crystal & system & functional & remark & QCC C_Q for In-115 [MHz] \\
\hline
a-InGaZnO4 obtained at a quenching rate of 3 K ps⁻¹ & In atom (bonded to 5 O; 3.84 Å from the defect) at interstitial H (charge -1; as H on metal; nearest metals Zn at 1.7 Å, In at 1.8 Å, In at 2.8 Å, Ga at 3.3 Å and Zn at 3.5 Å) & LAK on r2SCAN geometries & such values missed their lab check, which had only other elements; a learned potential made the glass; usually not the lowest form at this charge & -271 \\